InClF2 [C2221] by G0W0 from r²SCAN (with r²SCAN's spin-orbit coupling added) → calculated minimum direct band gap (G0W0+SOC) 5.80 eV, calculated difference between the direct and fundamental band gaps (G0W0+SOC) 0.09 eV
Ti$_{9}$C$_{8}$As$_{2}$ [P$\bar{3}$m1] by r2SCAN → crystallographic density D$_{x}$ 4.93 g/cm^3, energy relative to competing phases 37 meV per atom, cohesive energy per atom 6.63 eV atom⁻¹, total DOS at the Fermi energy 0.22 per eV per atom